gaseous AlF(NH2), name: amidofluoroaluminium / G0W0@ωB97X-D3(BJ)//ωB97X-D3(BJ) (remark: not checked against measurements) / binding energy of occupied level 1 (counted from the highest, with levels of like energy grouped): 8.8 eV / binding energy of occupied level 2 (counted from the highest, with levels of like energy grouped): 10.4 eV / binding energy of occupied level 3 (counted from the highest, with levels of like energy grouped): 14.4 eV / binding energy of occupied level 4 (counted from the highest, with levels of like energy grouped): 14.7 eV / binding energy of occupied level 5 (counted from the highest, with levels of like energy grouped): 14.7 eV / binding energy of occupied level 6 (counted from the highest, with levels of like energy grouped): 15.0 eV
gaseous SiCl(NMe2)3, name: chlorotris(dimethylamino)silane / G0W0@ωB97X-D3(BJ)//ωB97X-D3(BJ) / binding energy of occupied level 1 (counted from the highest, with levels of like energy grouped): 8.7 eV / binding energy of occupied level 2 (counted from the highest, with levels of like energy grouped): 8.9 eV / binding energy of occupied level 3 (counted from the highest, with levels of like energy grouped): 11.3 eV / binding energy of occupied level 4 (counted from the highest, with levels of like energy grouped): 12.5 eV / binding energy of occupied level 5 (counted from the highest, with levels of like energy grouped): 12.8 eV / binding energy of occupied level 6 (counted from the highest, with levels of like energy grouped): 13.1 eV